Calculated properties

## hexafluoroacetylacetone (enol) adsorbed on GaN(0001), with OH on three in four of the top Ga atoms and H2O on the rest, coverage 0.95 per nm², intact
r2SCAN+rVV10 results
remark: the slab has an unscreened polarization field; the surface is metastable, as it has a lower form; at best metastable, as a reacted form is lower in r2SCAN+rVV10
shortest hydrogen bond (O-H···O, from the adsorbate's H to the acceptor): 1.38 Å
largest change in O-H bond length on adsorption: 0.063 Å
largest change in C-O bond length on adsorption: -0.014 Å
largest change in C-C bond length on adsorption: 0.010 Å